Simulation summary

With r2SCAN, we obtain for Pt3CoSi4 (P2_1/m) a density of states within about 0.4 eV of the Fermi energy of 0.238 states/eV per atom.
Calculations on P replacing Se (P_Se) in rock-salt yttrium monoselenide (12.5% P doping) with PBE yield a density of states within about 0.4 eV of the Fermi energy of 0.425 states/eV per atom.
Calculations on millerite (nickel sulphide) with PBE yield a density of states within about 0.4 eV of the Fermi energy of 0.505 states/eV per atom.
With LDA, we obtain for ZrN (P63/mmc) a density of states within about 0.4 eV of the Fermi energy of 0.300 states/eV per atom.
Calculations on a neutral O vacancy (V_O) (next to 2 Ta) in Ba2TiTaO6 (P4/mmm) (supercell size: 30 atoms) with PBE (remark: doubtful: the average over energy may be far from the value at the Fermi level itself, and can even change the other way) yield a density of states within about 0.4 eV of the Fermi energy of 0.280 states/eV per atom.
With PBEsol, we obtain for CrHf2CN2 (P3m1) a density of states within about 0.4 eV of the Fermi energy of 0.246 states/eV per atom, a spin polarization near the Fermi level of -8.74 % and a maximum site-projected spin moment of 1.780 μB.
With BLYP, we obtain for a freestanding sheet of HfZrV2S8 a density of states within about 0.4 eV of the Fermi energy of 0.459 states/eV per atom, a spin polarization near the Fermi level of 81.79 % and a maximum site-projected spin moment of 1.042 μB.
Calculations on W replacing Mo (W_Mo) in MoAlB MAB phase (25% W doping) with PBE yield a density of states within about 0.4 eV of the Fermi energy of 0.221 states/eV per atom.
With PBE, we obtain for H replacing O (H_O) in osmium(VI) oxide (OsO3) (Pm-3m) (1 out of 24) (remark: doubtful) a density of states within about 0.4 eV of the Fermi energy of 0.412 states/eV per atom.
With PBEsol, we obtain for VZr (Pm-3m) a density of states within about 0.4 eV of the Fermi energy of 1.307 states/eV per atom and a maximum site-projected spin moment of 1.835 μB.
With rev-vdW-DF2, we obtain for Ba2YCu3O8 (P4/mmm) a density of states within about 0.4 eV of the Fermi energy of 0.478 states/eV per atom.
Calculations on a neutral As vacancy (V_As) (next to 4 Hf and 2 Mo) in HfMoAs2 (Imm2) (supercell size: 36 atoms) with PBEsol yield a density of states within about 0.4 eV of the Fermi energy of 0.357 states/eV per atom.
With PBE, we obtain for ScLiSn (F-43m) a density of states within about 0.4 eV of the Fermi energy of 0.230 states/eV per atom.
Calculations on GdB12 (Fm-3m) with r2SCAN+rVV10 yield a density of states within about 0.4 eV of the Fermi energy of 0.076 states/eV per atom, a spin polarization near the Fermi level of -9.17 % and a maximum site-projected spin moment of 6.729 μB.
Calculations on Sc replacing Ca (Sc_Ca) in CaPtSi3 (I4mm) (1 out of 5) with LDA yield a density of states within about 0.4 eV of the Fermi energy of 0.300 states/eV per atom.
Calculations on L10 MnGa (P4/mmm) (under +1.5% of biaxial strain in the (001) plane) with PW91 yield a density of states within about 0.4 eV of the Fermi energy of 0.528 states/eV per atom, a spin polarization near the Fermi level of -34.39 % and a maximum site-projected spin moment of 2.438 μB.
Calculations on a neutral O interstitial (O_i) in Al2NP (R-3m) (supercell size: 28 atoms) with PBEsol yield a density of states within about 0.4 eV of the Fermi energy of 0.168 states/eV per atom.
With GFN1-xTB (tight binding), we obtain for N replacing C (N_C) (site 5 of 8) in MoSi7C8 (R3m) (4.17% N doping) a density of states within about 0.4 eV of the Fermi energy of 0.152 states/eV per atom.
With PBEsol, we obtain for Si replacing Ga (Si_Ga) (site 2 of 2) in GaB2As3 (P3m1) (25% Si doping) a density of states within about 0.4 eV of the Fermi energy of 0.227 states/eV per atom.
Calculations on Ag substituting for Li in LiRuGa4 (P4/mmm) (1 in 4) with PBE yield a density of states within about 0.4 eV of the Fermi energy of 0.375 states/eV per atom.
With r2SCAN, we obtain for Ta replacing Zr (Ta_Zr) in ordered Zr0.5Ti0.5N (P-6m2) (25% Ta doping) a density of states within about 0.4 eV of the Fermi energy of 0.354 states/eV per atom.
With PBE+D3(BJ), we obtain for Cl replacing Br (Cl_Br) in Cu2SeBr (R3m) (1 out of 7) a density of states within about 0.4 eV of the Fermi energy of 0.516 states/eV per atom.
With r2SCAN, we obtain for YB2 (Cmmm) a density of states within about 0.4 eV of the Fermi energy of 0.292 states/eV per atom.
With WC, we obtain for Pb substituting for Ta in AlB2-type TaB2 (P6/mmm) (1 in 8) a density of states within about 0.4 eV of the Fermi energy of 0.370 states/eV per atom.
With r2SCAN, we obtain for Al2Cu (P-3m1) a density of states within about 0.4 eV of the Fermi energy of 0.243 states/eV per atom.
Calculations on a neutral Ta vacancy in TaWSe4 (P-6m2) (24-atom cell) with r2SCAN+rVV10 yield a density of states within about 0.4 eV of the Fermi energy of 0.255 states/eV per atom.
With PBEsol, we obtain for WPt2 (Immm) a density of states within about 0.4 eV of the Fermi energy of 0.508 states/eV per atom.
With LDA, we obtain for Hf2Si2PI (P4mm) a density of states within about 0.4 eV of the Fermi energy of 0.259 states/eV per atom.
With PBEsol, we obtain for Pd4Se3O (I-42m) (remark: doubtful) a density of states within about 0.4 eV of the Fermi energy of 0.431 states/eV per atom.
With LDA, we obtain for Y4InCu3 (Im-3m) a density of states within about 0.4 eV of the Fermi energy of 0.886 states/eV per atom and an energy relative to the composition-weighted average of YCu and YIn in their Pm-3m forms of 61.48 meV/atom.
With r2SCAN, we obtain for W replacing Ta (W_Ta) (next to 4 Nb and 4 Ta) in ordered Ta0.75Nb0.25 (Fm-3m) (1 out of 24) a density of states within about 0.4 eV of the Fermi energy of 1.214 states/eV per atom.
With LDA, we obtain for P replacing S (P_S) (site 3 of 4) in Nb3S2O2 (Pm) (12.5% P doping) a density of states within about 0.4 eV of the Fermi energy of 0.398 states/eV per atom.